DFT-r2SCAN predicts that TiNi2Si2Bi (space group P63/mmc) has an average volume per atom of 15.9 Å³ per atom.